tantalum carbide Ta4C5 (#87), +2% (001) biaxial strain, out-of-plane dimension fixed; DFT (LDA); mean density of states in a window of roughly ±0.2 eV centred on E_F 0.367 states/eV per atom